Simulation summary

- β-Si3N4(0001) with 6.0 NH2 and 6.0 NH per nm², C atom (in a molecule with no bond to the surface; bonded to H and 2 C; one of 5 alike) of intact adsorbed SiPh(OMe)3, coverage 0.67 per nm²: HSE06 ΔSCF on r2SCAN+rVV10 geometries (remark: its lab check passed, but had no case like this; less sure, as electrons probably drifted into a level that the hole pulls down) C 1s core ionization energy (relative to the vacuum level of the surface with no adsorbate, calibrated using one experimental peak) 289.48 eV